First-principles data

At the HISS level, PtFe3(100) surface (I4/mmm, tetragonal) (5.5 Å thick film) (remark: doubtful: it includes the strain energy of another functional's geometry) shows a surface energy of 1.69 J/m2.
According to PET-OMat-S (machine-learned potential), Al3Ga2IrSc3 (P-62m, hexagonal) has an energy of formation of -0.78 eV/atom.
According to r2SCAN meta-GGA, SnZnCu2SeTe3 (Cm, monoclinic) has a lattice constant a of 8.490 Å, a lattice constant b of 8.530 Å and a lattice constant c of 7.351 Å.
At the DFT (PBEsol) level, La4Pd4Zn3Sn (Pm) shows a bulk modulus of 85 GPa.
According to DD-PBE0, a neutral O interstitial in In4GaAlN6 (P3) (36-atom cell) has a calculated widest gap near the Fermi level of 1.586 eV and a calculated gap between filled and empty levels of 1.586 eV.
At the DFT (PBEsol) level, a neutral sodium-on-tin antisite (Na_Sn) (site 1 of 2) in Sn2LiNaBr6 (R3, rhombohedral) (30-site supercell) (remark: doubtful: the moment doesn't fit the electron count, so bands are partly filled on this k-mesh) shows a net spin moment of the cell of 0.556 μB and a largest spin moment on one atom of 0.115 μB.
At the r2SCAN meta-GGA level, a neutral Fe vacancy in FePtNi2 (I4/mmm) (32-atom cell) shows a density of states within about 0.4 eV of the Fermi level of 0.754 states/eV per atom, a spin polarisation near the Fermi level of -63.47 %, a net spin moment of the cell of 37.6 μB and a largest spin moment on one atom of 3.286 μB.
At the HISS level, Bi2Ti(010) surface (Fddd, orthorhombic) (7.6 Å thick film) (remark: doubtful: it includes the strain energy of another functional's geometry) shows a surface energy of 0.83 J/m2.
At the revM06 level, an oxygen-for-fluorine substitution (O_F) (5-fold site) in ZrK2F6 (C2/c, monoclinic) (1 of 24 replaced) shows a calculated widest gap near the Fermi level of 6.296 eV, a calculated gap between filled and empty levels of 6.296 eV, a net spin moment of the cell of 1 μB and a largest spin moment on one atom of 0.761 μB.
According to r2SCAN meta-GGA, a sheet of ScIBr (P21/m) (1 layer) (remark: doubtful: it includes the strain energy of another functional's geometry) has an energy of formation of -1.64 eV/atom.
At the DFT-LDA level, a magnesium-for-scandium substitution (Mg_Sc) in NiAs-type ScTe (25% Mg doping) shows a density of states within about 0.4 eV of the Fermi level of 0.659 states/eV per atom.
According to TM, neutral hydrogen at an interstitial site (H_i) in AA-stacked graphite (C) (72-atom supercell, elemental reference states) (remark: doubtful: it includes the strain energy of another functional's geometry) has a defect formation energy of 2.64 eV.
According to r2SCAN meta-GGA, V substituting for Zn (site 2 of 3) in Zn3Mo2O9 (P21/m) (1 in 6) has a net spin moment of the cell of 3 μB.
At the DFT (PBEsol) level, Al5Rh2Hf(100) surface (I4/mmm, tetragonal) (4.1 Å thick film) shows a calculated band gap of 0.00 eV.
According to r2SCAN+rVV10+SOC, the (11-20) surface of Ti2WMoC4 (R3m) (4.6 Å film) has a work function of 4.38 eV.
At the vdW-DF-C09 level, InGaP2 (Cm) shows a calculated band gap of 0.91 eV. As measured, InGaP2 (phase not stated) has a band gap of 1.8 eV.
At the r2SCAN meta-GGA level, InZr3C(110) surface (C2/m, monoclinic) (8.4 Å thick film) shows a mean distance to the nearest neighbour of 2.381 Å, a distance between the film's outermost nuclei of 7.476 Å and a shortest distance between two atoms of 2.203 Å.
According to DFT (PBEsol), a chromium-for-gold substitution (Cr_Au) in beta-AuTi3 (Pm-3n, cubic) (1 of 8 replaced) has a density of states within about 0.4 eV of the Fermi level of 1.209 states/eV per atom.
At the r2SCAN meta-GGA level, Al3GdLa2F18 (Immm, orthorhombic) shows a highest zone-centre vibration of the computed cell of 663.5 cm⁻¹, a largest spin moment on one atom of 6.915 μB and an energy of mixing from LaAlF6 and GdAlF6 in the Fm-3m structure of 2.811 meV/atom.
At the rMS-RPBEl level, the (100) surface of Ni5Ga2Sb (I4/mmm) (9.3 Å film) (remark: doubtful: the average over energy may be far from the value at the Fermi level itself, and can even change the other way) shows a density of states within about 0.2 eV of the Fermi level of 0.627 states/eV per atom.
According to MACE-MPA-0 (machine-learned potential), the (010) surface of Cu2HgIn2S5 (Cm) (5.9 Å film) has a surface energy of 0.41 J/m2.
At the SevenNet-l3i5 (machine-learned potential) level, Ir2CoZn (P4mm) shows a bulk modulus of 211 GPa.
At the PET-OMat-S+D3(BJ) (machine-learned potential) level, Ca3SrSi2 (Pmc21, orthorhombic) shows a bulk modulus of 38 GPa.
At the rev-vdW-DF2 level, a neutral gold monovacancy (V_Au) (site 2 of 2) in Au2PtBa6P (R3, rhombohedral) (40-site supercell) shows a density of states within about 0.4 eV of the Fermi level of 0.748 states/eV per atom.